DFT results

vdW-DF2 gives Ge3Bi2S6 in R3m (remark: doubtful: it includes the strain energy of another functional's geometry) a heat of formation of -0.31 eV per atom.

DFT (PBEsol) predicts that RuAsO4 in I41md has a heat of formation of -1.12 eV per atom.

PET-OMat-S (machine-learned potential) predicts that rhombohedral SSe2Sn5Te2 in R-3m has a heat of formation of -0.37 eV per atom.

DFT-LDA gives monoclinic Br2I2PbTl2 in C2/m (remark: doubtful: it includes the strain energy of another functional's geometry) a heat of formation of -0.89 eV per atom.

HSE06 hybrid DFT gives tetragonal Al3Co4Ge in P4/mmm (remark: doubtful) a heat of formation of -0.37 eV per atom.

r2SCAN meta-GGA gives TaNbMoRh in F-43m a heat of formation of -0.28 eV per atom.

PET-OMAD-S (machine-learned potential) predicts that monoclinic AsP3Si2Zn2 in C2 has a heat of formation of -0.28 eV per atom.

rev-vdW-DF2 predicts that tetragonal InNY2Zr in P4/mmm has a heat of formation of -1.05 eV per atom.